Simulation summary

RPBE on r2SCAN geometries run on iridium oxide (IrO2) (P42/mnm), rhenium impurity atoms dissolved, chemical potentials bounded by the elemental phases or spontaneous vacancy formation, competing compounds not considered (remark: the same calculation in r2SCAN missed its lab check; this route is in doubt) finished: Q (V_Ir mechanism, equilibrium, Ir-rich, from the most stable site) = 5.57 eV, equilibrium E_a for Ir-vacancy-assisted diffusion from the ground-state site, O-rich = 3.74 eV